[AK13] Ti₃Pt₂NiSi₃ (P3m1), +1% uniaxial strain along [11-20]: hole mass (harmonic mean over directions) = 0.992 m_e
[DFT (r2SCAN)] Ti₅Se₄ (I4/m), at 7.5 GPa: lattice constant a = 9.456 Å, lattice constant c = 3.413 Å, density = 6.042 g/cm³, mean distance to the nearest neighbour = 2.553 Å, shortest distance from Se to its first shell of neighbours = 2.538 Å, longest distance from Se to its first shell of neighbours = 2.668 Å